Computed values

Task: estimate the PET-MAD-S 1.6 (machine-learned potential) result for triclinic InGaAlBAs2N2 (P1).
Answer: average volume per atom 15.5 Å^3/atom

Q: What does r²SCAN+SOC give for cubic NbNi3 (Pm-3m)?
A: The net spin moment is 0.21 μB/atom.

Task: estimate the vdW-DF-cx result for tetragonal Sc2HfAu (P4/mmm) (remark: without LO-TO splitting).
Answer: highest optical phonon frequency at Γ 220 cm^-1

Q: What does PBEsol give for Sc3HfZr2Ir6 (C2/m)?
A: The average volume per atom is 16.8 Å^3/atom.

Q: What does HSE06 give for monoclinic Au2Al2SeS3 (Cm) (remark: without LO-TO splitting)?
A: The highest optical phonon frequency at Γ is 427 cm^-1.

Q: What does r²SCAN+D3(BJ) give for monoclinic Br2ICl (C2/m) (remark: doubtful: it relaxed to a cell whose proportions differ from the given one's by over 8%; without LO-TO splitting)?
A: The highest optical phonon frequency at Γ is 262 cm^-1.

Task: estimate the LDA result for cubic TiOs2Pb (Fm-3m).
Answer: electronic DOS in a window of about ±0.2 eV centered on the Fermi energy 0.184 states/eV per atom and mean carrier speed at the Fermi energy 2.349 10⁵ m/s

Q: What does r2SCAN give for ilmenite NiTiO3 (uniaxial [0001] strain of -1.5%) (remark: not the ground state)?
A: The lowest zone-center optical phonon frequency (negative if imaginary) is 198.0 cm^-1.

Q: What does HSE06 give for trigonal Mg2ZnP2 (P3m1) (remark: doubtful: it includes the strain energy of another functional's geometry)?
A: The ΔE_f is -0.60 eV atom⁻¹.

Q: What does r2SCAN give for Ta3Nb2 (I4/mmm)?
A: The electronic DOS in a window of about ±0.2 eV centered on the Fermi energy is 1.425 states/eV per atom, the orientationally averaged unscreened plasma frequency is 8.508 eV, the in-plane Drude plasma frequency is 8.751 eV, the Drude plasma energy ħω_p along the c axis is 7.999 eV, the directionally averaged resistivity–mean free path product is 4.373 10⁻¹⁶ Ω m² and the in-plane ρ_0 × λ (⊥ c) is 4.126 10⁻¹⁶ Ω m².

Task: estimate the PBEsol result for hexagonal FeGa (P6/mmm).
Answer: ΔE_f -0.18 eV atom⁻¹

Task: estimate the r2SCAN result for tetragonal LaIrGa3 (I4mm).
Answer: ρ 9.023 g/cm3, average distance from each atom to its closest neighbor 2.619 Å, lattice constant a 4.337 Å, lattice constant c 10.57 Å and average distance from the Ir site to its 5 nearest neighbors 2.485 Å

Task: estimate the PBEsol result for LaAuGa6 (P4/mmm) (at 5 GPa) (remark: without LO-TO splitting).
Answer: highest optical phonon frequency at Γ 279 cm^-1

Q: What does MACE-MPA-0 (machine-learned potential) give for monoclinic LuTaO4 (P2/c)?
A: The lowest zone-center optical phonon frequency (negative if imaginary) is 86.34 cm^-1.

Task: estimate the HISS result for tetragonal CuGa3P2Te2 (P-4m2).
Answer: theoretical bandgap energy 1.46 eV

Q: What does PBEsol give for BaSr3Ge2Se8 (Pm) (remark: doubtful)?
A: The effective mass of electrons is 0.29 m0.